First-principles data

Within r2SCAN+rVV10, the reaction BuSH → SBu* + H* (by S-H scission, opening one of the surface's Si-Ge bonds; BuSH = butanethiol) on Si0.5Ge0.5(100)-(2×1), with one H on each dimer atom (1.22 nm² cell) (remark: one random arrangement of the alloy; the saddle covers only part of the step) is found to have a H–Ge separation at the saddle point for the bond that forms of 2.71 angstrom, a S–Si separation at the saddle point for the bond that forms of 2.28 angstrom, a S–H separation at the saddle point for the bond that breaks of 1.36 angstrom, a Ge–Si separation at the saddle point for the bond that breaks of 3.68 angstrom, a minimum possible magnitude of the transition state's imaginary frequency of 83 cm⁻¹ and a zero-point energy difference between the transition state and the separated reactants of 0.03 eV.
An In atom (bonded to 4 O; 3.94 Å from the defect) at an O vacancy holding two H (charge +2; as one H on metal and a hydroxyl; the missing O was bonded to 2 In and 1 Ga; nearest metals Ga at 1.7 Å, In at 2.1 Å, Zn at 3.2 Å, In at 3.3 Å and Zn at 3.4 Å) in amorphous oxide with a metal composition of In:Ga:Zn = 5:1:6 was studied in LAK on r2SCAN geometries (remark: such values missed their lab check, which had only other elements; a learned potential made the glass), where its nuclear quadrupole interaction constant C_Q(¹¹⁵In) equals 174 MHz.
Within DD-PBE0 on HSE06 geometries, the N_As-V_As associate in GaAs (charge 0, spin 1/2, about C1 symmetry, nucleus: Ga with 1 N at 2.04 Å and 3 As at 2.49 to 2.50 Å, 3.41 Å from the atom with the most spin) (remark: this charge is never the stable one) is found to have a net spin within the atom's Voronoi cell of 0.016 electrons.
the gas-phase ligand exchange Ti(CH3)Cl3 + AlH3 → TiHCl3 + AlH2(CH3) was studied in CCSD(T)//ωB97X-D3(BJ) (remark: not checked against measurements), where its enthalpy of reaction at 298 K equals 18.2 kJ mol⁻¹.
Within LDA, Nd-doped antipolar orthorhombic Pbca HfO2 with 12.5% Nd on the cation sites and 3.12% charge-compensating O vacancies on the O sites (0 GPa, Hf28Nd4O62 quasirandom supercell, single configuration) (remark: not checked against measurements) is found to have a pseudocubic short-axis length of 5.038 angstrom, an intermediate pseudocubic lattice constant of 5.090 angstrom and a maximum pseudocubic lattice parameter of 5.169 angstrom.
Within rev-vdW-DF2//r2SCAN+rVV10, the etch step *RuCl2 + *Cl → RuCl3(g) (the Ru is an adatom, and takes Cl from the terrace) on Ru(0001) with 1.0 Cl per nm² on its terrace (1.01 nm² cell) (remark: not checked against measurements; its electronic state is in doubt; the products lie above the transition state; the saddle covers only part of the step; the saddle may be that of another motion) is found to have an E_act of 0.69 eV.
A Cl atom (bonded to Al; one of 3 alike) of intact adsorbed AlCl3 on a-SiO2 (4.1 Si-CH3/nm²) (0.69 nm⁻² coverage) was studied in HSE06 ΔSCF on r2SCAN+rVV10 geometries (remark: its lab check passed, but had no case like this; one small patch, and a learned potential made the glass), where its BE(Cl 2p3/2) relative to E_vac of the surface prior to adsorption (single-line experimental calibration) equals 203.81 eV.
Within detailed balance with unit sticking on r2SCAN+rVV10//rev-vdW-DF2, SiI4 adsorbed on Ni-terminated δ-Ni2Si(100) (axes b < a < c) (remark: the same calculation in rev-vdW-DF2 missed its lab check on binding energies; some starts fell apart, so it may be short-lived) is found to have a log10 of the rate constant for desorption in s⁻¹ at 200 °C of -5.1, a log10 of the rate constant for desorption in s⁻¹ at 300 °C of -1.3 and a log10 of the rate constant for desorption in s⁻¹ at 400 °C of 1.3.
Within harmonic transition-state theory on RPBE//rev-vdW-DF2, *AlClF2 → *AlClF + *F on the Al/Ir-terminated IrAl(110) facet is found to have a lg(k_fwd/s⁻¹) at 200 °C of 5.8, a lg(k_fwd/s⁻¹) at 300 °C of 7.1, a lg(k_fwd/s⁻¹) at 400 °C of 8.0, a base-10 logarithm of the per-site reverse rate constant in s⁻¹ at 300 °C and unit coverages of 11.2 and a log₁₀ of the surface reaction probability per collision from the gas phase at 300 °C of 0.0.
Within r2SCAN-D4//PBE0-D3(BJ), the gas-phase reaction Co(MeCp)(CO)2 + NH3 → Co(NH2)(CO)2 + MeCpH (remark: not checked against measurements; a ground state's spin is unsure) is found to have a reaction enthalpy at 298 K of 212.6 kJ mol⁻¹.
a N3≡Ga• dangling bond near the Si3N4/GaN(1-100) interface (0.7 Å into the GaN from interface 1, total charge 0, reaction: Ga• + H2 → Ga-H + H) was studied in LC-ωPBE (remark: one path at one site in one model; the end was held apart, and is no minimum; a doubtful saddle; no saddle lies above both ends; not checked against measurements), where its E_a,rev equals 0.00 eV.
Within r²SCAN, a Ga atom (with a share of the trapped electrons; neighbours O at 1.90, 1.93 and 1.94 Å; nearest metal Zn at 2.49 Å; 3.8 Å from the defect) at an O vacancy (charge 0; the missing O was bonded to 2 Ga and 1 Zn; nearest metals Ga at 2.3 Å, Zn at 2.7 Å, Ga at 3.1 Å, Ga at 3.2 Å and Zn at 3.5 Å) in InGaZnO4 in the amorphous state (remark: a learned potential made the glass; includes a lasting rearrangement of the glass) is found to have a defect-induced increase in the s-electron population of the atom's sphere of 0.10.
gaseous NS⁻ (triplet, anion of: nitrogen monosulfide) was studied in r2SCAN-D4//ωB97X-D3(BJ) (remark: the singlet is spin-contaminated, so the true gap is probably about twice this), where its triplet-to-singlet electronic energy change equals 0.33 eV.
Within LDA, polar orthorhombic (Pca21) Hf0.5Zr0.5O2 with Mg on 3.12% of the cation sites and compensating vacancies on 1.56% of the O sites (clamped to the polar phase's (001) plane at -1% biaxial strain, in its own lowest orientation, one quasi-random Zr16Hf15MgO63 cell) (remark: not checked against measurements) is found to have a calculated energy gap (counting any defect levels) of 3.7 eV.
Cu on Ga's site in CuAu-I ordered InGaAs2 (P-4m2) (an ordered alloy, in its lowest form at each charge) was studied in r²SCAN (remark: not checked against measurements), where its V_rel (q = -2, E_F = VBM) equals -5.1 Å^3, its Ω_rel for q = -2 with E_F at the conduction-band minimum equals -35.9 Å^3, its sensitivity of the defect formation energy to biaxial tensile strain in the (001) plane, charge state -2, electron chemical potential at the VBM equals 81 meV/% and its slope of defect formation energy vs. tensile strain, uniaxial stress loading along tetragonal [100], charge -2, Fermi level at VBM equals 40 meV/%.
atomic Cl adsorbed on fluorinated monoclinic HfO2(-111), with 18.3 F per nm² (adsorbate density 0.76 nm^-2) was studied in r2SCAN+rVV10 (remark: the surface is metastable, as it has a lower form; a bond of the surface opens), where its deformation energy of the surface equals 0.31 eV, its adsorbate-surface interaction energy E_int at the adsorbed geometry equals -0.76 eV, its E_ads,nl (nonlocal dispersion part of the adsorption energy) equals -0.17 eV, its ΔE_ZPE on adsorption equals 0.02 eV and its maximum adsorbate vibrational wavenumber (harmonic approximation) equals 145 cm⁻¹.
Within LAK + Boltzmann transport with a constant mean free path, ScRhSi2 (Pnma) (r2SCAN structure, axes b < a < c) (remark: the same calculation in r2SCAN missed its lab check; may not be converged; so anisotropic that a polycrystal's value can lie far from the mean) is found to have a 295 K Hall concentration (unsigned, from the mean Hall coefficient) of 4.70 ×10²² cm⁻³ and a Hall mobility μ_H at 295 K per nanometer of mean free path of 0.344 cm2/V·s.
Within ωB97M-V//r2SCAN+rVV10, gaseous InF2I (remark: only r2SCAN+rVV10 has a lab check's verdict) is found to have a dimer formation energy from two monomers per dimer, negative if bound of -2.09 eV.
Within r2SCAN+rVV10, a C atom (bonded to 2 H and 2 C) of intact adsorbed Si(nPr)Cl3 on a-Al2O3 with OH coverage of 7.2 nm⁻² (0.90 nm⁻² coverage) (remark: one small patch, and a learned potential made the glass; the surface is metastable, as it has a lower form; at best metastable, as a reacted form is lower; a bond of the surface opens) is found to have a C-H bond distance of 1.10 angstrom, a minimum C–C bond length of 1.52 angstrom, a maximum bond distance r_max(C–C) of 1.53 angstrom and a height h above the top non-H atom of the adsorbate-free slab of 1.7 angstrom.
Within harmonic transition-state theory on RPBE//rev-vdW-DF2, AlHI* → AlI* + H* on Cu(111) (remark: an adsorbate has partly split) is found to have a lg(k_fwd/s⁻¹) at 200 °C of 13.0, a lg(k_fwd/s⁻¹) at 300 °C of 13.0 and a lg(k_fwd/s⁻¹) at 400 °C of 13.0.
Within rev-vdW-DF2//PBE0-D3(BJ), the gas-phase reaction Al(CH3CH(CH2)CH3)2I → AlI + CH3CH(CH3)CH2CH2CH(CH3)CH3 (remark: not checked against measurements) is found to have a reaction enthalpy at 298 K of 77.6 kJ mol⁻¹.
SiH3SiH2(a) → SiH3(a) + SiH2(a), NiSi(111), Ni/Si termination was studied in optB88-vdW//rev-vdW-DF2 (remark: the same calculation in rev-vdW-DF2 missed its lab check; the saddle has no imaginary mode on a rigid slab; an earlier saddle may be higher), where its E_a from the adsorbed reactant equals 0.29 eV.
Within r²SCAN, oxygen vacancy in amorphous In–Ga–Zn–O (In:Ga:Zn = 10:1:1) (remark: a learned potential made the glass; not checked against measurements) is found to have a SD over sites of the lowest one-hop vacancy diffusion barrier, charge state +2 of 0.25 eV.
wurtzite GaN with Sc on 16.7% of the cation sites ((0001) film at -3% biaxial strain, one quasi-random Ga40Sc8N48 cell, uniform polarization reversal through the layered hexagonal structure) was studied in r2SCAN+rVV10, where its spontaneous polarization P_s (half the switched charge along c) equals 139.8 μC cm⁻², its mean anion shift relative to the cation sublattice equals 1.376 angstrom and its mean effective charge of an anion over its switching displacement equals -2.87 e.